Computed values

[band alignment (HSE06, as a correction to r2SCAN+rVV10)] Pb2TeO5(001) surface (No. 15), against: water: HER driving force of conduction-band electrons at pH 7 from HSE06 = 1.28 eV, HSE06 driving force for water oxidation at pH 7 = 0.84 eV, limiting driving force for water splitting at pH 7 (HSE06) = 0.84 eV
[band alignment (HSE06, as a correction to r2SCAN+rVV10)] AlP(100) surface (No. 61), against: water: HER driving force of conduction-band electrons at pH 7 from HSE06 = 0.69 eV, HSE06 driving force for water oxidation at pH 7 = 0.82 eV, limiting driving force for water splitting at pH 7 (HSE06) = 0.69 eV